Calculated properties

With r²SCAN, we obtain for P at the Σ3 (111)[1-10] symmetric tilt grain boundary in bcc W (interstitial, 1.44 solute atoms/nm²) a shortest P–W interatomic distance of 2.25 Å, a q_Bader(P solute) of -1.06 e and a grain boundary expansion relative to the clean boundary, measured along the boundary normal of 0.13 Å.